Relaxed structures from a DFT study of the aqueous cleavage of the Si-Si bond of SiF3-Si(SiH3)2GeH3 (a cluster model of SiGe) by OH⁻; 3 further explicit waters

They can include metastable forms and fragments. Learned potentials proposed many of the starting structures.

The reactants' complex (3 F, 1 Ge, 16 H, 4 O and 4 Si atoms, charge -1, singlet), relaxed in B3LYP-D4 in a continuum of water:
28
pbc="F F F"
F -1.145 1.892 2.223
Si -0.822 0.666 1.191
F -2.251 -0.078 1.231
F 0.217 -0.161 2.101
Si -0.142 1.726 -0.76
Si 1.957 0.932 -1.433
Si -0.058 4.021 -0.285
Ge -1.809 1.288 -2.425
O 1.162 -3.884 2.399
O 2.28 -2.496 0.451
O -1.072 -3.353 1.371
O -0.323 -1.361 -0.185
H 2.58 1.947 -2.324
H 1.832 -0.344 -2.179
H 2.84 0.73 -0.256
H 0.374 4.765 -1.498
H -1.398 4.516 0.125
H 0.909 4.297 0.81
H -1.868 -0.223 -2.723
H -3.191 1.76 -1.933
H -1.451 2.043 -3.719
H 1.263 -3.429 3.247
H 1.894 -3.025 1.223
H 1.501 -2.04 0.082
H -0.157 -3.576 1.86
H -1.676 -3.049 2.064
H -0.667 -2.124 0.379
H -0.781 -1.442 -1.036

The products' complex (3 F, 1 Ge, 16 H, 4 O and 4 Si atoms, charge -1, singlet), relaxed in B3LYP-D4 in a continuum of water:
28
pbc="F F F"
F -2.579 -3.14 2.148
Si -1.549 -1.899 1.827
F -1.645 -1.414 3.445
F -1.478 -2.419 0.196
Si 0.929 0.172 -1.43
Si 2.654 -0.218 -2.968
Si 1.034 2.398 -0.704
Ge -1.178 -0.221 -2.491
O 1.353 0.31 2.809
O -2.193 -0.42 1.371
O 0.099 -2.138 2.018
O -1.085 1.736 2.686
H 3.987 0.04 -2.359
H 2.495 0.684 -4.139
H 2.628 -1.624 -3.454
H 2.221 2.63 0.161
H 1.135 3.295 -1.887
H -0.185 2.779 0.056
H -1.328 -1.69 -2.934
H -1.304 0.677 -3.741
H -2.353 0.129 -1.551
H 1.092 -0.744 -0.272
H -1.54 1.016 2.187
H -2.28 -0.301 0.412
H 0.539 -2.434 1.207
H 0.998 -0.567 2.554
H 0.56 0.89 2.793
H -1.026 2.473 2.059

An intermediate (3 F, 1 Ge, 16 H, 4 O and 4 Si atoms, charge -1, singlet), relaxed in B3LYP-D4 in a continuum of water:
28
pbc="F F F"
F 1.474 1.946 -1.272
Si 0.2 1.902 -0.111
F -0.109 3.494 -0.442
F -1.121 1.922 1.008
Si -0.856 0.163 -1.296
Si -2.826 0.934 -2.298
Si 0.527 -0.73 -2.958
Ge -1.474 -1.643 0.15
O 1.317 1.606 1.097
O 1.41 -1.745 2.881
O 2.797 -0.67 0.764
O 0.496 0.753 3.583
H -3.504 -0.14 -3.074
H -3.787 1.429 -1.274
H -2.547 2.058 -3.235
H 0.852 0.271 -4.01
H -0.096 -1.902 -3.635
H 1.81 -1.196 -2.359
H -2.533 -2.558 -0.509
H -2.059 -1.142 1.488
H -0.252 -2.532 0.476
H 0.947 1.417 1.994
H 0.66 -2.247 2.525
H 1.919 -1.459 2.082
H 2.577 -1.04 -0.105
H 2.314 0.193 0.803
H 1.052 1.085 4.304
H 0.811 -0.171 3.421

An intermediate (3 F, 1 Ge, 16 H, 4 O and 4 Si atoms, charge -1, singlet), relaxed in B3LYP-D4 in a continuum of water:
28
pbc="F F F"
F 0.641 0.684 2.827
Si -0.02 2.084 2.466
F -0.224 2.818 3.863
F 1.085 2.917 1.684
Si 1.084 0.074 -1.08
Si 3.216 -0.012 -0.092
Si 1.741 -0.954 -3.091
Ge 0.218 -1.957 -0.098
O -3.332 -0.298 -0.846
O -2.874 -0.496 1.878
O -1.4 1.957 1.706
O -1.693 1.892 -0.772
H 4.157 0.966 -0.726
H 3.208 0.352 1.359
H 3.936 -1.326 -0.151
H 2.564 -2.204 -2.99
H 0.566 -1.344 -3.935
H 2.549 -0.039 -3.96
H -0.218 -1.808 1.39
H 1.149 -3.211 -0.092
H -1.073 -2.449 -0.821
H -3.232 -0.454 0.125
H -2.163 -1.155 1.943
H -1.527 1.966 0.654
H -2.407 0.362 1.938
H -2.808 -1.004 -1.256
H -2.329 1.138 -0.895
H -0.813 1.5 -1.028

An intermediate (3 F, 1 Ge, 16 H, 4 O and 4 Si atoms, charge -1, singlet), relaxed in B3LYP-D4 in a continuum of water:
28
pbc="F F F"
F -2.585 1.924 0.418
Si -1.61 2.653 1.46
F -2.626 3.325 2.507
F -1.022 3.908 0.655
Si -0.467 -1.288 -0.83
Si -2.333 -1.255 -2.256
Si 0.795 -2.85 -2.049
Ge 0.608 0.683 -1.715
O 2.17 1.741 1.706
O -0.364 -0.695 2.337
O -0.525 1.747 2.112
O 2.189 -0.747 2.815
H -2.054 -1.092 -3.719
H -3.14 -2.512 -2.155
H -3.287 -0.152 -1.92
H 2.207 -2.94 -1.56
H 0.253 -4.24 -1.923
H 0.912 -2.613 -3.524
H 0.789 0.765 -3.262
H 2.052 0.874 -1.156
H -0.122 2.002 -1.34
H -0.464 -1.022 1.367
H 0.623 -0.822 2.559
H 2.664 -1.38 2.253
H -0.489 0.378 2.262
H 2.303 1.638 0.75
H 1.189 1.829 1.811
H 2.334 0.142 2.395

An intermediate (3 F, 1 Ge, 16 H, 4 O and 4 Si atoms, charge -1, singlet), relaxed in B3LYP-D4 in a continuum of water:
28
pbc="F F F"
F 2.774 1.284 1.966
Si 1.427 0.408 1.402
F 0.538 0.954 2.764
F 1.949 -0.999 2.203
Si -0.564 -0.718 0.606
Si -0.194 -2.724 -0.544
Si -1.911 -1.361 2.412
Ge -2.104 0.476 -0.791
O 0.632 2.64 -1.969
O 1.596 0.22 -2.681
O 2.255 0.099 -0.103
O 0.823 2.194 0.634
H -1.457 -3.469 -0.825
H 0.465 -2.504 -1.864
H 0.686 -3.652 0.224
H -3.048 -2.24 2.008
H -2.514 -0.186 3.105
H -1.139 -2.116 3.441
H -2.311 1.935 -0.312
H -1.651 0.558 -2.269
H -3.511 -0.176 -0.809
H 3.175 0.407 -0.086
H 0.935 -0.456 -2.894
H 0.913 1.772 -2.362
H 0.732 2.322 -0.36
H 1.81 0.084 -1.716
H -0.002 2.512 1.033
H -0.302 2.737 -2.213

An intermediate (3 F, 1 Ge, 16 H, 4 O and 4 Si atoms, charge -1, singlet), relaxed in B3LYP-D4 in a continuum of water:
28
pbc="F F F"
F 0.314 -3.581 -2.265
Si -0.665 -2.382 -1.763
F -1.793 -2.755 -2.945
F -1.745 -2.691 -0.587
Si -0.363 0.373 1.415
Si -2.198 1.39 0.355
Si -1.181 0.52 3.611
Ge 1.038 2.332 1.46
O 2.964 -1.434 -1.077
O 1.813 0.785 -2.122
O 0.549 -2.087 -0.425
O -0.433 -0.836 -2.309
H -2.78 2.602 1.018
H -1.867 1.835 -1.035
H -3.351 0.448 0.198
H -2.332 -0.407 3.844
H -0.157 0.132 4.631
H -1.67 1.866 4.049
H 0.409 3.647 2.011
H 2.341 2.142 2.289
H 1.545 2.728 0.038
H 3.358 -1.968 -1.784
H 0.959 0.298 -2.157
H 1.699 1.449 -1.42
H 0.289 -1.343 0.243
H 1.516 -1.902 -0.694
H 2.709 -0.573 -1.502
H -0.967 -0.59 -3.08
